First-principles data

Formula & Space group & Functional & Result \\
\hline
Na2PtH2F8 & C2/m & r2SCAN & shortest H–F bond length 0.96 Å; shortest Pt–F bond length 1.94 Å; shortest Na–F bond length 2.34 Å \\
Pt2CuZn3 & P-3m1 & r2SCAN & 5d-projected electron count per Pt site in the occupied bands 9.4; occupied Pt 5d band center relative to the Fermi level -3.58 eV; 3d-projected electron count per Cu site in the occupied bands 9.8; occupied Cu 3d band center relative to the Fermi level -3.13 eV; 3d-projected electron count per Zn site in the occupied bands 10; occupied Zn 3d band center relative to the Fermi level -7.60 eV \\
SrZn12 & I4/mmm & r2SCAN & wavelength at the reflectance minimum 720 nm; reflectivity at the dip wavelength 71 % \\
La6PtP2S3 & C2/m & r²SCAN+rVV10 & unscreened plasma frequency 2.28 eV; root-mean-square Fermi velocity 3.06 ×10⁵ m/s; ρλ 32.5 ×10⁻¹⁶ Ω m²; lowest Drude plasma frequency 1.73 eV; maximum plasma frequency 2.70 eV; product of resistivity and electron mean free path along the most favourable axis 25.3 ×10⁻¹⁶ Ω m² \\
Cs2AgCmI6 & Fm-3m & r²SCAN+rVV10 & center of gravity of occupied Cm 5f states relative to the valence band edge Ev -2.82 eV; 5p-projected electron count per I site in the occupied bands 5.4; centre of gravity of the occupied I 5p states with respect to the top of the valence band -1.65 eV \\
BaV2SbO8 & P-3 & r²SCAN+U & logarithmic derivative of the magnetic moment with respect to volume 1.66; hydrostatic bulk modulus 27.8 GPa \\
Rb2Pb2Se2S & C2/m & r²SCAN+rVV10 & average volume per atom 36 Å3/atom \\
ScRuAl2 & P21/m & r2SCAN & elastic tensor component C44 54.2 GPa; elastic tensor component C55 45.9 GPa; elastic tensor component C66 79.9 GPa; elastic tensor component C15 1.0 GPa; elastic tensor component C25 11.3 GPa; elastic tensor component C35 -8.8 GPa \\
AsN2Se2 & C2/m & r²SCAN+rVV10 & real part of the dielectric constant at a wavelength of 633 nm 7.7; imaginary dielectric function ε2(633 nm) 3.3 \\
RbCoFe2Br8 & P1 & r²SCAN+U+rVV10 shifted to the HSE06 gap & calculated blueshift of the absorption onset from the bandgap 0.22 eV; photon energy at which the direct absorption coefficient reaches 10 μm⁻¹ 2.73 eV; α_direct at λ = 589 nm 0.00 per μm; limiting efficiency of a 0.5-micrometre-thick solar cell based on the direct absorption spectrum 18.0 % \\
CuFeTeO6 & P42nm & r²SCAN+U & shear modulus G 98.1 GPa; Young's modulus (Y) 252 GPa; Poisson's coefficient ν 0.29; D_calc 6.01 g/cm³; hydrostatic bulk modulus 194 GPa; universal anisotropy index A^U 1.2 \\
LaIn4 & Imma & r2SCAN & shear modulus G 24.8 GPa; Young's modulus (Y) 64.6 GPa; Poisson's coefficient ν 0.30; D_calc 7.43 g/cm³; hydrostatic bulk modulus 53.7 GPa; universal anisotropy index A^U 0.27 \\
Zr2RhAl & Amm2 & r2SCAN & spectral extent of optical hyperbolicity 0.00 eV; ⟨ε2^inter⟩ (800–2500 nm) 50 \\
BaAu2GeSe2S2 & C2 & r²SCAN+rVV10 & formation energy per atom -0.8 eV per atom \\
CaCuF5 & P21/c & r2SCAN & formation energy per atom -2.8 eV per atom \\
Sr6Ag5In & Immm & r2SCAN & unscreened plasma frequency 3.89 eV; root-mean-square Fermi velocity 4.94 ×10⁵ m/s; ρλ 17.5 ×10⁻¹⁶ Ω m²; lowest Drude plasma frequency 3.40 eV; maximum plasma frequency 4.30 eV; product of resistivity and electron mean free path along the most favourable axis 14.7 ×10⁻¹⁶ Ω m² \\
Nb12Zn3Sn & Pmmm & r2SCAN & average volume per atom 17 Å3/atom \\
C10H16O5 & P-1 & r²SCAN+rVV10 & mean Bader basin volume V_Bader of C 7.2 Å³; mean Bader basin volume V_Bader of H 6.0 Å³; mean Bader basin volume V_Bader of O 16.0 Å³ \\
KAg3Po2 & C2/m & r²SCAN+rVV10 & Vzz(K) -0.45 ×10²¹ V/m²; asymmetry parameter of the electric field gradient at K 0.62; unsigned quadrupole coupling constant (QCC) of K 0.655 MHz; max. NQR freq. (K) 0.348 MHz \\
Pb9(ClO4)2F16 & R-3 & r²SCAN+rVV10 & B/G 2.93; longitudinal wave velocity 3.16 km/s; vt 1.53 km/s; average sound velocity 1.72 km/s; characteristic Debye temperature Θ 202 K; lower limit of lattice thermal conductivity 0.54 W m⁻¹ K⁻¹ \\
SrSc2(SeO3)4 & P-1 & r2SCAN & hole eff. mass (16° from [1−10]) 1.5 m₀; hole eff. mass (15° from [10−1]) 3.2 m₀; hole eff. mass (21° from [110]) 5.9 m₀ \\
Pt2RhS6 & C2/m & r²SCAN+rVV10 & ⟨q_Bader⟩(Pt) 0.52 e; ⟨q_Bader⟩(Rh) 0.63 e; ⟨q_Bader⟩(S) -0.28 e \\
UPuCl6 & R-3 & r²SCAN+U & average volume per atom 31 Å3/atom \\
Rh2IrGe4 & C2/m & r2SCAN & elastic tensor component C44 65.1 GPa; elastic tensor component C55 71.7 GPa; elastic tensor component C66 70.5 GPa; elastic tensor component C15 -20.7 GPa; elastic tensor component C25 -12.1 GPa; elastic tensor component C35 33.6 GPa \\
C20H16Cu2N4O21V8 & P-1 & r²SCAN+rVV10 & 3d-projected electron count per V site in the occupied bands 3.0; centre of gravity of the occupied V 3d states with respect to the top of the valence band -5.28 eV; 2p-projected electron count per C site in the occupied bands 2.6; centre of gravity of the occupied C 2p states with respect to the top of the valence band -6.12 eV; 2p-projected electron count per O site in the occupied bands 4.8; centre of gravity of the occupied O 2p states with respect to the top of the valence band -4.59 eV \\
U2Co2In & P4/mbm & r2SCAN & mean Bader basin volume V_Bader of U 20.6 Å³; mean Bader basin volume V_Bader of Co 15.6 Å³; mean Bader basin volume V_Bader of In 21.3 Å³ \\
Rb2CdBr3Cl & Immm & r²SCAN+rVV10 & electron effective mass 0.46 m₀ \\
C26H30N8O6S2 & P-1 & r²SCAN+rVV10 & Vzz(S) -1.54 ×10²¹ V/m²; asymmetry parameter of the electric field gradient at S 0.39; unsigned quadrupole coupling constant (QCC) of S 2.59 MHz; max. NQR freq. (S) 1.33 MHz \\
Ba7Pt2Au2In & I4/mmm & r2SCAN & absolute value of the spin moment μS at the In site (SOC included) 0.50 μB \\
Sc6SbTe2 & Pnma & r2SCAN & bulk elastic modulus 73 GPa \\
Na3HO & P21/m & r2SCAN & electron effective mass along a direction 8° from [101] 0.54 m₀; electron effective mass along a direction 11° from [10−1] 0.72 m₀; me* along b 0.76 m₀ \\
K2Pb4Si8O21 & P-1 & r2SCAN & average volume per atom 15 Å3/atom \\